First-principles data

PBEsol predicts that orthorhombic V₂RuCoGe₂ (Pmn2₁, no. 31) has a volume of 13.3 Å³ per atom.

r2SCAN gives tetragonal YThN₂ (P4/mmm, no. 123) a volume of 16.1 Å³ per atom.